Simulation summary

crystal & symmetry & functional & atomic volume [Å^3/atom] \\
\hline
Mg$_{2}$Zr$_{4}$Ti & Cmmm & r²SCAN & 22.9 \\
CmBO$_{3}$ & Pnma & r²SCAN & 11.6 \\
TaVMo$_{2}$ & Pmma & r²SCAN & 15.5 \\
NaTlGeO$_{4}$ & Pnma & r²SCAN & 13.6 \\
Cu2GaCl6 & P-1 & r²SCAN+rVV10 & 24.1 \\
Li$_{6}$Po$_{2}$Se & I4/mmm & r²SCAN & 22.6 \\
Rb2NaSbCl6 & Fm-3m & r²SCAN+rVV10 & 29.6 \\
Y$_{2}$MgGa & P4/mmm & r²SCAN & 24.9 \\